DFT results

When a complex of a Ga substitutional on Si and a P substitutional on Si in α-quartz silicon dioxide (P3221) (charge +1, spin 1/2, about C1 symmetry) is calculated with HSE06 (remark: HSE06, which gave the structure, may spread the hole too far), the summed spin population Σρ(Ga) is -0.01 electrons, the summed spin population Σρ(O) is 1.02 electrons, the summed spin population Σρ(P) is 0.00 electrons and the summed spin population Σρ(Si) is -0.01 electrons.
When a complex of a Ga substitutional on In and a Mo substitutional on In in bixbyite indium sesquioxide (charge +2, spin 1/2, on the In site with 6 O at a mean 2.19 Å and the In site with 6 O at a mean 2.19 Å, about C1 symmetry) is calculated with r2SCAN on HSE06 geometries, the summed spin population Σρ(Ga) is 0.00 electrons, the summed spin population Σρ(In) is 0.04 electrons, the summed spin population Σρ(Mo) is 0.80 electrons and the summed spin population Σρ(O) is 0.16 electrons.
When a Rh substitutional on Ga in beta-gallia (charge +1, spin 1/2, on the Ga site with 6 O at a mean 2.00 Å, about Cs symmetry) is calculated with r2SCAN on HSE06 geometries, the summed spin population Σρ(Ga) is 0.00 electrons, the summed spin population Σρ(O) is 0.37 electrons and the summed spin population Σρ(Rh) is 0.63 electrons.
We ran r2SCAN on HSE06 geometries on a complex of an In substitutional on Ga and a Ga vacancy in α-gallium(III) nitride (charge -1, spin 1, about Cs symmetry) and found that its summed spin population Σρ(Ga) is -0.04 electrons, its summed spin population Σρ(In) is 0.00 electrons and its summed spin population Σρ(N) is 2.04 electrons.